PET-MAD-S 1.6 (machine-learned potential) predicts that trigonal In$_{2}$AlAs$_{3}$ in P3m1, trigonal (under uniaxial strain of -3% in the [1$\bar{1}$00] direction) has a V/N of 26.1 Å³ per atom.
WC gives rhombohedral ZrSiGeC in R3m, rhombohedral a D(E$_{F}$) of 0.296 states/eV per atom and an average Fermi velocity of 5.217 10⁵ m/s.
DFT-PBE gives SrTiO3 in Amm2 (-1% biaxial strain in the (010) plane) a distance from Sr to its farthest first-shell neighbor of 2.882 Å and an out-of-plane strain normal to (010) of 0.529 %.
DFT-PBEsol predicts that orthorhombic Ni$_{3}$Au in Imm2, orthorhombic (under biaxial strain of +0.5% in the (010) plane) has a magnetization M of 0.40 μB/atom. Experiment gives unstrained Ni0.75Au0.25 (alloy, Fm-3m) a saturation moment per atom of 0.32 μB (quenched solid solution, from saturation magnetisation extrapolated to 0 K).
DFT-PBEsol predicts that HfV3O8 in P-4m2 has a V/N of 9.6 Å³ per atom.
HSEsol gives Pb3ZrTi2O9 in Cmmm a computed minimum direct band gap of 3.268 eV.
PBE+D3(BJ) predicts that hexagonal MoSeTe in P$\bar{6}$m2, hexagonal has an elastic stiffness coefficient c$_{13}$ of 15.05 GPa, an elastic stiffness coefficient c$_{33}$ of 69.36 GPa, an elastic stiffness coefficient c$_{44}$ of 27.01 GPa and a Hill-averaged Poisson ratio of 0.189.
DFT (LDA) gives tetragonal PtCo$_{2}$NiSi$_{8}$ in P4/mmm, tetragonal (pressurized to 4 GPa) a N(E) within ~0.4 eV of E$_{F}$ of 0.224 states/eV per atom.